m-ZrO2, substitutional gold on the zirconium site (Au_Zr), in the q = -1 charge state
functional: DFT (r2SCAN)
remark: such values missed their lab check, which had only other elements
Zr 3d initial-state CLS (binding-energy scale, perfect-crystal reference) of one atom at a distance of 4.0 Å from the defect centre: -0.49 eV

zircon (ZrSiO4), yttrium-vacancy pair (Y_Zr–V_O), in the q = +1 charge state
functional: DFT (r2SCAN)
remark: such values missed their lab check, which had only other elements
Zr 3d initial-state CLS (binding-energy scale, perfect-crystal reference) of one atom at a distance of 3.0 Å from the defect centre: 0.47 eV